First-principles data

Calculations on the reaction N2H4* → 2 NH2* on Ru(0001) precovered with 2.0 tmm per nm² (1.02 nm² cell, tmm: trimethylenemethane) with rev-vdW-DF2 yield a stretched N–N distance of the dissociating bond in the transition state of 1.86 Å, an abs(ν_imag) at the TS, rigid slab of 409 cm^-1, a net Bader charge of the adsorbate at the transition state of -0.12 e and a ZPE difference between transition state and initial state of -0.10 eV.